Calculated properties

Nb2MgBa3O9 [No. 164] was studied in r²SCAN0, where its computed band gap equals 5.46 eV.
Measurements on Zr3N4 (I-43d) find a band gap of 1.6 eV (cubic Th3P4 type, direct; spectroscopy combined with theory, soft X-ray spectroscopy). Within r²SCAN+D4, cubic Zr3N4 is found to have a computed band gap of 1.00 eV.
Within G0W0@HSE06, Ag2PdO2 [Immm] (on the r2SCAN structure) is found to have a computed band gap of 1.32 eV.
Within r²SCAN0, double perovskite NbInCa2O6 is found to have a computed band gap of 6.35 eV.